Relaxed structures from a DFT study of Ni on Mg's site in MgO (Fm-3m)

They can include metastable forms, forms that only their symmetry keeps from distorting, and reference structures, such as a clean host or a free molecule. Many lattices were held, and may come from another functional. Learned potentials proposed many of the starting structures, and made any amorphous part.

A supercell with the defect (79 Mg, 1 Ni and 80 O atoms, charge +1, net moment 1 μB), relaxed in HSE06:
160
Lattice="4.2038 8.4076 -8.4076 8.4076 8.4076 4.2038 8.4076 -8.4076 4.2038" pbc="T T T"
Mg 4.204 6.32 -6.28
O 6.299 6.312 -6.309
Mg 8.405 6.306 -6.303
Mg 6.292 8.408 -6.28
Mg 8.405 10.509 -6.303
O 8.423 2.081 -4.205
Mg 10.507 2.103 -4.204
O 2.102 4.204 -4.204
Mg 4.202 4.204 -4.2
O 6.306 4.2 -4.205
Mg 8.409 4.201 -4.205
O 10.53 4.186 -4.206
O 4.204 6.305 -4.196
Mg 6.307 6.302 -4.197
O 8.409 6.302 -4.208
Mg 10.507 6.309 -4.205
O 6.305 8.408 -4.199
Mg 8.406 8.408 -4.204
O 10.505 8.408 -4.21
O 8.409 10.513 -4.208
Mg 10.507 10.506 -4.205
O 10.529 12.629 -4.206
Mg 6.306 0 -2.102
O 8.427 0 -2.12
Mg 10.525 0 -2.077
O 12.612 0 -2.079
O 2.094 2.094 -2.098
Mg 4.199 2.101 -2.104
O 6.306 2.096 -2.102
Mg 8.412 2.101 -2.1
O 10.518 2.094 -2.106
Mg 12.612 2.088 -2.076
O 14.706 2.095 -2.105
O 4.2 4.197 -2.096
Mg 6.306 4.2 -2.102
O 8.411 4.197 -2.108
Mg 10.511 4.199 -2.101
O 12.612 4.185 -2.12
Mg 14.713 4.201 -2.099
O 6.306 6.302 -2.102
Mg 8.408 6.302 -2.108
O 10.511 6.301 -2.107
Mg 12.61 6.309 -2.1
O 14.713 6.304 -2.101
Mg 6.306 8.408 -2.102
O 8.408 8.408 -2.11
Mg 10.51 8.408 -2.109
O 12.61 8.408 -2.103
Mg 14.708 8.408 -2.105
O 16.832 8.408 -2.083
Mg 8.408 10.514 -2.108
O 10.511 10.514 -2.108
Mg 12.61 10.506 -2.1
O 14.713 10.511 -2.101
Mg 10.511 12.616 -2.101
O 12.611 12.63 -2.12
Mg 14.712 12.614 -2.099
Mg 6.312 -2.105 0
O 8.411 -2.103 0.001
Mg 10.51 -2.104 0.008
Ni 0 0 0
O 1.945 0 0
Mg 4.251 0 0.001
O 6.316 0 -0.003
Mg 8.414 0 0.003
O 10.512 0 0.007
Mg 12.612 0 0.031
Mg 2.104 2.103 0.001
O 4.189 2.081 0.001
Mg 6.312 2.104 0
O 8.411 2.103 0.001
Mg 10.51 2.104 0.008
O 12.611 2.102 0.007
Mg 14.715 2.105 0.007
Mg 4.203 4.201 0.001
O 6.305 4.2 0.001
Mg 8.409 4.204 -0.003
O 10.509 4.204 0
Mg 12.61 4.203 0.003
O 14.714 4.208 -0.001
Mg 16.816 4.207 -0.001
Mg 6.304 6.302 -0.007
O 8.408 6.305 -0.007
Mg 10.509 6.303 -0.008
O 12.608 6.304 -0.001
Mg 14.707 6.303 0
O 16.83 6.326 -0.001
Mg 18.915 6.304 -0.001
Mg 8.407 8.408 -0.031
O 10.507 8.408 -0.007
Mg 12.605 8.408 -0.003
O 14.703 8.408 0.003
Mg 16.768 8.408 -0.001
O 19.074 8.408 -0.001
Mg 10.509 10.512 -0.008
O 12.608 10.511 -0.001
Mg 14.707 10.512 0
O 4.204 -4.204 2.102
Mg 6.307 -4.206 2.099
O 8.408 -4.222 2.12
Mg 10.508 -4.208 2.101
O 6.306 -2.103 2.101
Mg 8.409 -2.098 2.101
O 10.508 -2.107 2.107
Mg 12.611 -2.106 2.108
O 4.187 0 2.083
Mg 6.311 0 2.104
O 8.409 0 2.103
Mg 10.509 0 2.109
O 12.611 0 2.109
O 6.306 2.103 2.1
Mg 8.409 2.098 2.101
O 10.507 2.107 2.107
Mg 12.611 2.106 2.108
O 14.713 2.106 2.102
O 4.204 4.204 2.102
Mg 6.306 4.206 2.099
O 8.407 4.222 2.12
Mg 10.508 4.208 2.101
O 12.608 4.21 2.108
Mg 14.713 4.207 2.102
O 16.818 4.21 2.096
O 6.313 6.313 2.105
Mg 8.407 6.32 2.076
O 10.502 6.314 2.106
Mg 12.607 6.307 2.1
O 14.713 6.312 2.102
Mg 16.82 6.307 2.104
O 18.925 6.314 2.098
O 8.407 8.408 2.078
Mg 10.494 8.408 2.077
O 12.592 8.408 2.12
O 8.408 -6.465 4.204
Mg 8.408 -4.157 4.204
O 10.49 -4.222 4.206
O 8.407 -2.097 4.204
Mg 10.512 -2.098 4.205
O 12.61 -2.106 4.208
Mg 8.408 0 4.204
O 10.514 0 4.21
Mg 12.613 0 4.204
O 14.714 0 4.199
O 8.408 2.097 4.204
Mg 10.512 2.098 4.205
O 12.609 2.106 4.208
Mg 14.712 2.105 4.197
O 16.815 2.103 4.196
Mg 8.407 4.158 4.203
O 10.489 4.222 4.206
Mg 12.61 4.207 4.205
O 14.713 4.208 4.205
Mg 16.817 4.203 4.2
Mg 10.512 6.304 4.204
O 12.596 6.327 4.205
O 8.408 6.465 4.204
Mg 12.614 -2.102 6.303
Mg 14.727 0 6.28
Mg 12.614 2.102 6.303
O 14.72 2.095 6.309
Mg 16.815 2.088 6.28
